{"formula": "hexagonal Ge2Bi2Te5", "sg": "P-3m1", "case": "-2.4% biaxial strain in the (0001) plane, other dimensions held", "xc": "rev-vdW-DF2", "remark": "doubtful: the gap is so narrow that the bands may be inverted", "harmonic mean of the directional hole effective masses [m_0]": 0.056}
{"formula": "Zn₇PbO₈", "sg": "P3m1", "case": "+3% equibiaxial strain in (0001)", "xc": "DFT-PBEsol", "harmonic mean of the directional hole effective masses [m_0]": 1.691, "strain energy per atom [meV/atom]": 12.27, "average in-plane normal stress (+ tensile, − compressive) [GPa]": 5.227}
{"formula": "CCl₂F₃I", "sg": "Cmce", "xc": "r²SCAN+D3(BJ)", "harmonic mean of the directional hole effective masses [m_0]": 1.382}
{"formula": "MgZn5S4Se2", "sg": "P3m1", "case": "at 4 GPa", "xc": "DFT (r2SCAN)", "harmonic mean of the directional hole effective masses [m_0]": 0.455}
{"formula": "C16H11BrO", "sg": "P21/c", "case": "at 3 GPa", "xc": "r²SCAN-L", "harmonic mean of the directional hole effective masses [m_0]": 2.949}
{"formula": "ordered Rb₁.₅K₀.₅CuSb", "sg": "Pm", "xc": "BEEF-vdW", "remark": "doubtful", "harmonic mean of the directional hole effective masses [m_0]": 1.822}
{"formula": "Au₂AsPO₈", "sg": "P4̄", "xc": "TM", "harmonic mean of the directional hole effective masses [m_0]": 3.116}
{"formula": "CuLaF₆", "sg": "R3̄", "xc": "optB88-vdW+U+SOC", "remark": "doubtful", "harmonic mean of the directional hole effective masses [m_0]": 2.002}
{"formula": "ordered Ga₀.₇₅Al₀.₂₅N", "sg": "P3m1", "case": "-0.8% strain applied along the [0001] axis", "xc": "GLLB-SC", "harmonic mean of the directional hole effective masses [m_0]": 0.601}
{"formula": "Ga₆Cd₄O₁₂S", "sg": "I4̄3m", "xc": "DFT (LDA)", "remark": "doubtful", "harmonic mean of the directional hole effective masses [m_0]": 0.791}
{"formula": "C₄F₆", "sg": "R3̄m", "case": "at 1.5 gigapascals", "xc": "DFT (LDA)", "remark": "doubtful", "harmonic mean of the directional hole effective masses [m_0]": 6.256}
{"formula": "Ba₃GeO₅", "sg": "P4̄3m", "xc": "DFT (LDA)", "remark": "doubtful", "harmonic mean of the directional hole effective masses [m_0]": 0.963}
{"formula": "CsVCl6", "sg": "F-43m", "xc": "DFT (r2SCAN)", "remark": "doubtful", "harmonic mean of the directional hole effective masses [m_0]": 2.374}
{"formula": "C32H30O8S2", "sg": "P-1", "case": "at 1 GPa", "xc": "v2-sregTM", "remark": "doubtful", "harmonic mean of the directional hole effective masses [m_0]": 5.625}
{"formula": "Ba₂TeSe₂", "sg": "I4/mmm", "xc": "GLLB-SC", "harmonic mean of the directional hole effective masses [m_0]": 0.734}
{"formula": "selenium monosulfide (SeS)", "sg": "P1", "xc": "PBEsol+D3(BJ)", "remark": "doubtful", "harmonic mean of the directional hole effective masses [m_0]": 0.784}